DFT results

Formula  Symmetry  Theory  Highest zone-center phonon frequency of the computed cell [cm⁻¹]
Hf2PbBaO6  Cm  MACE-MPA-0+D3(BJ) (machine-learned potential)  609.1